PBEsol+DMFT predicts that Ti2FePt (P4/mmm) has a maximum long-time d-shell magnetic moment in the paramagnetic phase of 0.191 Bohr magnetons, a maximum instantaneous local moment of a d shell of 1.692 Bohr magnetons and a quasiparticle mass enhancement of 1.218.
PBEsol+DMFT gives Mn2FeCoNi2 (P3m1) a maximum long-time d-shell magnetic moment in the paramagnetic phase of 3.467 Bohr magnetons and a maximum instantaneous local moment of a d shell of 3.639 Bohr magnetons.
PBEsol+DMFT gives CuPbF6 (P3) a maximum long-time d-shell magnetic moment in the paramagnetic phase of 0.934 Bohr magnetons and a maximum instantaneous local moment of a d shell of 0.986 Bohr magnetons.
PBEsol+DMFT gives Nb2TaVPb4Sb4 (I4mm) a maximum long-time d-shell magnetic moment in the paramagnetic phase of 2.286 Bohr magnetons and a maximum instantaneous local moment of a d shell of 2.830 Bohr magnetons.
PBEsol+DMFT gives Nb2TaSiGe5 (C2) (+2.4% biaxial strain in the (001) plane) a maximum long-time d-shell magnetic moment in the paramagnetic phase of 0.098 Bohr magnetons, a maximum instantaneous local moment of a d shell of 1.728 Bohr magnetons and a quasiparticle mass enhancement of 1.051.
PBEsol+DMFT gives Pb2CuWO6 (C2/m) a maximum long-time d-shell magnetic moment in the paramagnetic phase of 0.904 Bohr magnetons and a maximum instantaneous local moment of a d shell of 0.967 Bohr magnetons.
PBEsol+DMFT predicts that Mn5Co6Ge (Immm) has a maximum long-time d-shell magnetic moment in the paramagnetic phase of 3.254 Bohr magnetons and a maximum instantaneous local moment of a d shell of 3.477 Bohr magnetons.
PBEsol+DMFT gives Pb3Nb2TiO9 (P-3m1) a maximum long-time d-shell magnetic moment in the paramagnetic phase of 0.201 Bohr magnetons, a maximum instantaneous local moment of a d shell of 1.472 Bohr magnetons and a quasiparticle mass enhancement of 1.232.
PBEsol+DMFT predicts that Hf3Zr3NiSb2 (P-62m) has a maximum long-time d-shell magnetic moment in the paramagnetic phase of 0.042 Bohr magnetons, a maximum instantaneous local moment of a d shell of 1.082 Bohr magnetons and a quasiparticle mass enhancement of 1.023.
PBEsol+DMFT gives VTl2F4 (I4/mmm) a maximum long-time d-shell magnetic moment in the paramagnetic phase of 2.957 Bohr magnetons and a maximum instantaneous local moment of a d shell of 2.998 Bohr magnetons.
PBEsol+DMFT gives Ti6GaN (R-3) a maximum long-time d-shell magnetic moment in the paramagnetic phase of 0.192 Bohr magnetons, a maximum instantaneous local moment of a d shell of 1.634 Bohr magnetons and a quasiparticle mass enhancement of 1.275.
PBEsol+DMFT gives FeCu2 (P21/m) (+3% shear strain between [100] and [010]) (remark: not the ground state) a maximum long-time d-shell magnetic moment in the paramagnetic phase of 2.213 Bohr magnetons and a maximum instantaneous local moment of a d shell of 2.535 Bohr magnetons.
PBEsol+DMFT predicts that CuMnO2 (P-1) (+2% uniaxial strain along [100], other dimensions held) has a maximum long-time d-shell magnetic moment in the paramagnetic phase of 3.926 Bohr magnetons and a maximum instantaneous local moment of a d shell of 3.999 Bohr magnetons.
PBEsol+DMFT predicts that La2NiS4 (Fmmm) has a maximum long-time d-shell magnetic moment in the paramagnetic phase of 0.536 Bohr magnetons, a maximum instantaneous local moment of a d shell of 1.105 Bohr magnetons and a quasiparticle mass enhancement of 2.737.
PBEsol+DMFT gives Zr2NiSbP (P63/mmc) (+2.4% biaxial strain in the (0001) plane) a maximum long-time d-shell magnetic moment in the paramagnetic phase of 0.037 Bohr magnetons, a maximum instantaneous local moment of a d shell of 0.985 Bohr magnetons and a quasiparticle mass enhancement of 1.038.
PBEsol+DMFT predicts that Hf4NbN4 (I4/m) has a maximum long-time d-shell magnetic moment in the paramagnetic phase of 0.104 Bohr magnetons, a maximum instantaneous local moment of a d shell of 1.665 Bohr magnetons and a quasiparticle mass enhancement of 1.052.
PBEsol+DMFT gives SrCa2Pd9 (R-3m) a maximum long-time d-shell magnetic moment in the paramagnetic phase of 0.051 Bohr magnetons, a maximum instantaneous local moment of a d shell of 0.558 Bohr magnetons and a quasiparticle mass enhancement of 1.041.
PBEsol+DMFT gives TiCo2CuAl2 (Amm2) a maximum long-time d-shell magnetic moment in the paramagnetic phase of 0.185 Bohr magnetons, a maximum instantaneous local moment of a d shell of 1.608 Bohr magnetons and a quasiparticle mass enhancement of 1.288.
PBEsol+DMFT predicts that Co2Pt2Ni (Imm2) (-2.25% biaxial strain in the (001) plane) has a maximum long-time d-shell magnetic moment in the paramagnetic phase of 1.108 Bohr magnetons, a maximum instantaneous local moment of a d shell of 1.724 Bohr magnetons and a quasiparticle mass enhancement of 2.436.
PBEsol+DMFT predicts that RuGe (P63/mmc) (started as NiAs type) has a maximum long-time d-shell magnetic moment in the paramagnetic phase of 0.136 Bohr magnetons, a maximum instantaneous local moment of a d shell of 1.450 Bohr magnetons and a quasiparticle mass enhancement of 1.211.
PBEsol+DMFT gives AlPd3 (Pm-3m) a maximum long-time d-shell magnetic moment in the paramagnetic phase of 0.041 Bohr magnetons, a maximum instantaneous local moment of a d shell of 0.697 Bohr magnetons and a quasiparticle mass enhancement of 1.071.
PBEsol+DMFT predicts that Ni4InSn2Sb (Pmm2) has a maximum long-time d-shell magnetic moment in the paramagnetic phase of 0.062 Bohr magnetons, a maximum instantaneous local moment of a d shell of 0.966 Bohr magnetons and a quasiparticle mass enhancement of 1.243.
PBEsol+DMFT predicts that LaTi2B2 (I4/mmm) has a maximum long-time d-shell magnetic moment in the paramagnetic phase of 0.205 Bohr magnetons, a maximum instantaneous local moment of a d shell of 1.579 Bohr magnetons and a quasiparticle mass enhancement of 1.163.
PBEsol+DMFT predicts that L12 VPt3 (+3% biaxial strain in the (001) plane) has a maximum long-time d-shell magnetic moment in the paramagnetic phase of 1.368 Bohr magnetons, a maximum instantaneous local moment of a d shell of 2.222 Bohr magnetons and a quasiparticle mass enhancement of 2.089.